DFT results

* WPt4 (I4/m): rSCAN computed band gap 0.0 eV
* HgZnAg2Pd4 (Pmma, #51), 2/2 SL: PBEsol computed band gap 0.0 eV
* YNi2Ge2 (P4/nmm): r2SCAN computed band gap 0.0 eV
* AuLi2Sb (F-43m, #216): HSE06 computed band gap 0.0 eV
* GaVO4 (P2/c): LDA computed band gap 1.3 eV
* InAlGa2PAs3 (Pmm2, #25), 2/2 SL: r2SCANh computed band gap 1.4 eV
* Y4C2SeS (R3m, #160), 2/2 SL: GW (G0W0 from PBE) computed band gap 0.7 eV
* GeSe2 (I-42d): evGW@r2SCAN computed band gap 3.2 eV; vs observed: GeSe2 (amorphous): optical gap 2.18 eV (298 K, Tauc gap)
* Nb2Ni3 (P4/nmm): LDA computed band gap 0.0 eV
* HfBiSb (P4/nmm), 1 + 1 superlattice: HSE06 computed band gap 0.0 eV
* Fe2Mn (Fmmm, #69): SCAN computed band gap 0.0 eV
* InCdNaS3 (Cm, #8): LDA computed band gap 1.1 eV
* Zn2RbCsP2 (P-3m1, #164): LDA computed band gap 0.5 eV
* ordered Nb2Se1.5S1.5 (Pm, #6), 1/1 SL: HSEsol+SOC computed band gap 0.0 eV
* Cu2AlFeS4 (I-4): PBEsol+DMFT computed band gap 0.0 eV
* Ta2S (P4/nmm): GAM computed band gap 0.0 eV